Calculated properties

O-deficient site (V_O) with added H close to the a-HfO2/a-In2O3 interface, 0.6 angstroms inside the In2O3 (amorphous) from interface 1 by r2SCAN (remark: one site in one model; a lower structure may be missing; the passivant doesn't stay bonded at the defect; includes a wider rearrangement of the stack; not checked against measurements) -> E_bind (> 0 if bound) relative to interstitial H 4.9 Å into amorphous In2O3, E_F at VBM (a-In2O3) -0.48 eV, E_b(H) referenced to H interstitial 4.9 Å inside a-In2O3, bound > 0, E_F = E_C of a-In2O3 -0.48 eV
beta-Si3N4 in P63/m, Zn on Si's site, in its lowest form at each charge by DD-r2SCAN (remark: not checked against measurements) -> (-/2-) charge transition level above the VBM 2.09 eV, dε(-1/-2)/dP, referenced to the VBM 2 meV/GPa, pressure coefficient of E_C − ε(-1/-2) 12 meV/GPa
low-density amorphous InGaZnO4 (5.53 g/cm³), In atom (bonded to 5 O; 2.80 Å from the defect) at interstitial H (charge -1; as a hydroxyl; nearest metals In at 2.5 Å, Ga at 2.6 Å, In at 2.8 Å, In at 2.8 Å and Zn at 2.9 Å) by HSE06 on r2SCAN geometries (remark: such values missed their lab check, which had only other elements; a learned potential made the glass; it may ionize in a larger cell; metals trap two of the electrons, and in HSE06 such forms are almost never as stable as charge +1) -> QCC C_Q for In-115 174 MHz
Al2O3 with an amorphous structure, one Ne atom, lowest-energy interstitial site of one cell, centre 2.51 Å from the nearest pristine host atom, shortest contact with the host Ne···O 2.60 Å, static configuration by r2SCAN+rVV10 (remark: a learned potential made the glass) -> highest harmonic frequency of the guest (host atoms fixed) 210 1/cm, 2nd highest harmonic normal-mode frequency of the gas species with the glass network fixed 160 1/cm, 3rd highest harmonic frequency of the guest (host atoms fixed) 130 1/cm
interstitial hydrogen in amorphous indium zinc oxide (In:Zn = 1:2), charge state -1, H bonded to Zn (1.60 Å) and In (2.25 Å), closest O 2.44 Å away from H by r2SCAN (remark: a learned potential made the glass; this method's wavenumbers just missed their lab check) -> highest harmonic wavenumber of H 1667 1/cm, Bader charge on H -0.44 e
dissociation of adsorbed cyclo[CCH2CH2CH(O)CHCH2CH2CH] into cyclo[CCH(O)CH2CH2CCHCH2CH2]* and H* on Ru(0001) by harmonic transition-state theory on optB88-vdW//rev-vdW-DF2 (remark: the same calculation in rev-vdW-DF2 missed its lab check on barriers) -> base-10 logarithm of the forward reaction rate constant in s⁻¹ at 200 °C 10.9, base-10 logarithm of the forward reaction rate constant in s⁻¹ at 300 °C 11.4, base-10 logarithm of the forward reaction rate constant in s⁻¹ at 400 °C 11.7, log10 of the reverse reaction rate per site in s⁻¹ at unit coverages and 300 °C 8.6
the reaction Ta(NH2)Br4* → Ta(NH2)Br3* + Br* on N-terminated ε-TaN(10-11) by harmonic transition-state theory on rev-vdW-DF2 (remark: this method missed its lab check on barriers; no saddle, as the path falls straight to the products; a reactant or product has no intact minimum) -> log10 of the reverse reaction rate per site in s⁻¹ at unit coverages and 300 °C -3.3
free-standing monolayer GaTe by r2SCAN+rVV10 (remark: such values missed their lab check) -> absolute VBM energy (vacuum level = 0) -5.54 eV